Simulation summary

We ran HSE06 on Mo₂N (dimolybdenum nitride) (P3̄1m) and found that its lowest ω_opt(Γ) (< 0 if imaginary) is 140.6 cm^-1.
We ran PET-OMAD-S (machine-learned potential) on Ta2Mo3VC3 (P3m1) and found that its lowest ω_opt(Γ) (< 0 if imaginary) is 49.21 cm^-1.
We ran PET-OMAD-S (machine-learned potential) on SrCaSn₂N₄ (P4mm) and found that its lowest ω_opt(Γ) (< 0 if imaginary) is 21.44 cm^-1.
When VPdGeSi (Pmn21) is calculated with r2SCAN, the lowest ω_opt(Γ) (< 0 if imaginary) is 102.6 cm^-1.
When In2Ga2P3As (R3m) is calculated with r2SCAN, the lowest ω_opt(Γ) (< 0 if imaginary) is 47.65 cm^-1, the mean κ_lat (T = 300 K) is 30.30 W/mK, the phonon thermal conductivity perpendicular to the c-axis at 300 K is 32.59 W/mK and the direction-averaged lattice contribution to the thermal conductivity at 300 K with every element isotopically pure is 30.83 W/mK.
We ran PBEsol on Y₂Rh₃Si (R3̄m) and found that its lowest ω_opt(Γ) (< 0 if imaginary) is 79.65 cm^-1, its phonon-limited in-plane resistivity ρab at 300 K is 36.56 μΩ-cm, its c-axis resistivity due to electron-phonon scattering at 300 K is 14.51 μΩ-cm, its electron-phonon coupling parameter is 0.444 and its 300 K electron mean free path is 6.181 nm.
When Sn₃As₄ (I4̄3d) is calculated with PET-OMat-S (machine-learned potential), the lowest ω_opt(Γ) (< 0 if imaginary) is 28.71 cm^-1.
We ran PBEsol on Cs2BaCd2Se4 (C2/m) and found that its lowest ω_opt(Γ) (< 0 if imaginary) is 34.92 cm^-1, its average high-frequency dielectric constant is 5.224 and its mean long-wavelength refractive index is 2.286.
When Bi₂ScAlO₆ (R3) ((0001)-plane biaxial strain: +1.5%, cell clamped out of plane) is calculated with PBEsol, the lowest ω_opt(Γ) (< 0 if imaginary) is 71.47 cm^-1, the average high-frequency dielectric constant is 6.146, the mean long-wavelength refractive index is 2.479 and the Δn (ne − no) is -0.080.
We ran r2SCAN on Sc₄As₃Te (Cmmm) and found that its lowest ω_opt(Γ) (< 0 if imaginary) is 95.88 cm^-1.
When ScGa₂Al₂N₅ (R3m) ((0001)-plane biaxial strain: -1%) is calculated with PBEsol, the lowest ω_opt(Γ) (< 0 if imaginary) is 56.86 cm^-1.
We ran LDA on MgAg₂GeSe₄ (I4̄2m) and found that its lowest ω_opt(Γ) (< 0 if imaginary) is 15.63 cm^-1.